Simulation summary

Task: estimate the HSE06 at r²SCAN's lattice result for Zr on Hf's site next to interstitial O in monoclinic HfO2 (P21/c) (charge 0, at a 3-fold site of O, C1 symmetry, local vibrational mode: the only one, mainly a stretch of O-O) (remark: its lab check passed, but had no case like this).
Answer: mode frequency (harmonic) 1007 cm^-1

Task: estimate the HSE06 result for V_O with 2 added H near the a-HfO2/a-InGaZn4O7 interface (z = 0.2 Å into amorphous HfO2, with z = 0 at interface 1) (remark: one site in one model; not checked against measurements).
Answer: EB (positive = exothermic binding) from 2 atomic H, same charge 0 on both sides of the reaction 5.51 eV